Computed values

Ag2CuAl (P2/m), neutral Al vacancy, 32-atom cell, from the pure elements by r2SCAN+SOC (remark: doubtful: it includes the strain energy of another functional's geometry) => formation enthalpy 1.19 eV
SnGe3Te4 (Pm), neutral Sn-on-Te antisite (site 4 of 4), 32-atom cell, from the pure elements by DFT-HSE06 (remark: doubtful: it includes the strain energy of another functional's geometry) => formation enthalpy 1.54 eV
In5Ga3Se5S3 (P3m1), neutral In vacancy (site 4 of 5), 48-atom cell, from the pure elements by HSE06+D3(BJ) (remark: doubtful: it includes the strain energy of another functional's geometry) => formation enthalpy 4.15 eV
triclinic Sb₆S₂Se₂Te₅ (P1̄), neutral antimony-on-selenium antisite (Sb_Se), 30-atom cell, from the pure elements by DFT (LDA) (remark: doubtful: it includes the strain energy of another functional's geometry) => formation enthalpy 1.09 eV